Calculated properties

fluorinated (111) facet of bixbyite-structured In2O3 carrying 3.4 bridging fluorine atoms per square nanometer, after taking up 4.5 HF per square nanometer, 1.78 nm² cell; r2SCAN+rVV10 (remark: a rebuilt layer, which a real surface needn't reach; from a provisional projection); average ICOHP of the H-O bonds for added H coordinated to 1 O -9.12 eV; average H–O ICOBI of added H atoms coordinated to 1 O 0.74
hydroxylated rutile SnO2(110), with 4.7 terminal OH and 4.7 bridging OH per nm², after adsorbing 1.6 HF per nm², 1.29 nm² cell; r2SCAN+rVV10 (remark: from a provisional projection; sensitive to the slab's thickness); average ICOHP of the H-O bonds for added H coordinated to 1 O -9.24 eV; average H–O ICOBI of added H atoms coordinated to 1 O 0.79
initially clean monoclinic HfO2(-111) with 10.7 HBr per nm² adsorbed, 1.31 nm² cell; r2SCAN+rVV10 (remark: a rebuilt layer, which a real surface needn't reach; from a provisional projection); average ICOHP of the H-O bonds for added H coordinated to 1 O -8.27 eV; average H–O ICOBI of added H atoms coordinated to 1 O 0.66
initially clean amorphous InGaZnO4 after adsorption of 6.0 HCl/nm², 1.16 nm² cell; r2SCAN+rVV10 (remark: a rebuilt layer, which a real surface needn't reach; from a provisional projection; one patch of a glass that a learned potential made); average ICOHP of the H-O bonds for added H coordinated to 1 O -8.99 eV; average H–O ICOBI of added H atoms coordinated to 1 O 0.73
(0001) face of low quartz (SiO2), initially adsorbate-free and closed by Si–O–Si linkages, with HBr adsorbed to an areal density of 7.0 nm⁻², 1.44 nm² cell; r2SCAN+rVV10 (remark: a rebuilt layer, which a real surface needn't reach; from a provisional projection); average ICOHP of the H-O bonds for added H coordinated to 1 O -8.65 eV; average H–O ICOBI of added H atoms coordinated to 1 O 0.71
a rearranged form of amorphous Ta2O5 with OH, after adsorbing 3.1 HF per nm², 1.27 nm² cell; r2SCAN+rVV10 (remark: from a provisional projection; one patch of a glass that a learned potential made); average ICOHP of the H-O bonds for added H coordinated to 1 O -9.20 eV; average H–O ICOBI of added H atoms coordinated to 1 O 0.76
OH-terminated amorphous Al2O3 (restructured, HF uptake of 3.6 molecules nm⁻²), 1.11 nm² cell; r2SCAN+rVV10 (remark: a rebuilt layer, which a real surface needn't reach; from a provisional projection; one patch of a glass that a learned potential made); average ICOHP of the H-O bonds for added H coordinated to 1 O -9.20 eV; average H–O ICOBI of added H atoms coordinated to 1 O 0.74
a rearranged form of fluorinated rutile TiO2(110), with terminal F and bridging F, after adsorbing 1.7 HF per nm², 1.15 nm² cell; r2SCAN+rVV10 (remark: a rebuilt layer, which a real surface needn't reach; from a provisional projection; sensitive to the slab's thickness); average ICOHP of the H-O bonds for added H coordinated to 1 O -9.59 eV; average H–O ICOBI of added H atoms coordinated to 1 O 0.74
GaN(0001) with 75% of the surface Ga atoms terminated by OH and 25% by H2O, after adsorption of 1.0 HF/nm², 1.05 nm² cell; r2SCAN+rVV10 (remark: from a provisional projection; the polar slab has an unscreened field; the starting surface has a lower form); average ICOHP of the H-O bonds for added H coordinated to 1 O -7.89 eV; average H–O ICOBI of added H atoms coordinated to 1 O 0.60